First-principles data

cubic CoWTa₂ (Fm-3m), using the Ta₂WRu cell parameters; DFT-PBEsol; density of states within about 0.2 eV of the Fermi level: 0.677 states/eV per atom; mean Fermi velocity: 3.545 10⁵ m/s; spin polarisation near the Fermi level: 41.32 %; largest spin moment on one atom: 1.034 μB
orthorhombic NbWSiN (Pmm2); TM; density of states within about 0.2 eV of the Fermi level: 0.378 states/eV per atom; mean Fermi velocity: 4.791 10⁵ m/s; Drude plasma energy (mean over directions): 4.512 eV; resistivity times mean free path, ρλ (mean over directions): 14.82 10⁻¹⁶ Ω m²
tetragonal Pd₃W (I4/mmm), uniaxial strain ∥ [110]: -1%; DFT-PBEsol; density of states within about 0.2 eV of the Fermi level: 0.636 states/eV per atom; mean Fermi velocity: 3.982 10⁵ m/s; energy relative to the unstrained cell: 1.467 meV/atom; uniaxial stress, positive in tension: -3.347 GPa
tetragonal AlGa₃Ca (I4mm), at a pressure of 2 GPa; r²SCAN+D3(BJ)+SOC; density of states within about 0.2 eV of the Fermi level: 0.169 states/eV per atom
orthorhombic Pd₅Ta (Cmmm), (010) biaxial strain, ε = +2.4%; WC; density of states within about 0.2 eV of the Fermi level: 0.543 states/eV per atom
Zr3Te2 (I4/mmm); HSEsol; density of states within about 0.2 eV of the Fermi level: 0.318 states/eV per atom
Ni3Si (Pm-3m), +1% uniaxial strain along [110]; AM05; density of states within about 0.2 eV of the Fermi level: 0.560 states/eV per atom; mean Fermi velocity: 1.494 10⁵ m/s
tetragonal RhCaSi (P4/nmm); r²SCAN+SOC; density of states within about 0.2 eV of the Fermi level: 0.440 states/eV per atom
hexagonal Sc₃Si (P6₃/mmc); DFT (LDA); density of states within about 0.2 eV of the Fermi level: 1.576 states/eV per atom
LiAuTe (F-43m); DFT-HSE06; density of states within about 0.2 eV of the Fermi level: 0.009 states/eV per atom
MgLaCu (P4/nmm); DFT-r2SCAN; density of states within about 0.2 eV of the Fermi level: 0.682 states/eV per atom; Drude plasma energy (mean over directions): 3.725 eV; Drude plasma energy (in the basal plane): 4.192 eV; Drude plasma energy (along c): 2.543 eV; resistivity times mean free path, ρλ (mean over directions): 16.74 10⁻¹⁶ Ω m²; resistivity times mean free path, ρλ (in the basal plane): 13.26 10⁻¹⁶ Ω m²
AlB2-type yttrium diboride (P6/mmm); DFT (LDA); density of states within about 0.2 eV of the Fermi level: 0.337 states/eV per atom; mean Fermi velocity: 5.876 10⁵ m/s
W3Ir5 (Amm2); DFT-PBEsol; density of states within about 0.2 eV of the Fermi level: 0.560 states/eV per atom; shear modulus (Hill average): 217.6 GPa; Young's modulus (Hill average): 546.7 GPa; Poisson's ratio (Hill average): 0.256; longitudinal speed of sound in a polycrystal: 5.538 km/s; transverse speed of sound in a polycrystal: 3.170 km/s
tetragonal Al₂Ag₂La (I4/mmm), (110) biaxial strain, ε = -1.5%; DFT-PBEsol; density of states within about 0.2 eV of the Fermi level: 0.605 states/eV per atom; energy relative to the unstrained cell: 3.191 meV/atom; mean in-plane stress, positive in tension: -1.708 GPa
cubic SnAgY₂ (Fm-3m); r²SCAN-L; density of states within about 0.2 eV of the Fermi level: 0.935 states/eV per atom; mean Fermi velocity: 2.391 10⁵ m/s
tetragonal Zn₂NiSi (I4/mmm); BLYP; density of states within about 0.2 eV of the Fermi level: 0.420 states/eV per atom; mean Fermi velocity: 7.126 10⁵ m/s
hexagonal ZrTaCN (P6₃mc); AM05; density of states within about 0.2 eV of the Fermi level: 0.255 states/eV per atom
hexagonal AuTa₄C₂As (P-6m2); optB88-vdW; density of states within about 0.2 eV of the Fermi level: 0.329 states/eV per atom
W2IrAg (Pmmm); rSCAN; density of states within about 0.2 eV of the Fermi level: 0.522 states/eV per atom; mean Fermi velocity: 4.772 10⁵ m/s
tetragonal ZnNi₂V (P4/mmm); DFT (LDA); density of states within about 0.2 eV of the Fermi level: 0.620 states/eV per atom; mean Fermi velocity: 3.970 10⁵ m/s
orthorhombic AlFe₂Zr₂ (Immm), uniaxial strain ∥ [100]: +1.5%; DFT (LDA); density of states within about 0.2 eV of the Fermi level: 0.758 states/eV per atom
cubic Sc₆Mg₂C (Fm-3m); DFT (LDA); density of states within about 0.2 eV of the Fermi level: 1.410 states/eV per atom; shear modulus (Hill average): 26.44 GPa; Young's modulus (Hill average): 70.11 GPa; elastic constant C11: 77.88 GPa; elastic constant C12: 61.59 GPa; elastic constant C44: 54.95 GPa
monoclinic MoVSi₃Ge (Cm), (100) biaxial strain, ε = +3%; DFT-PBEsol; density of states within about 0.2 eV of the Fermi level: 0.373 states/eV per atom; energy relative to the unstrained cell: 29.12 meV/atom; mean in-plane stress, positive in tension: 11.09 GPa
SrPtGe2Si (I4mm); DFT (LDA); density of states within about 0.2 eV of the Fermi level: 0.324 states/eV per atom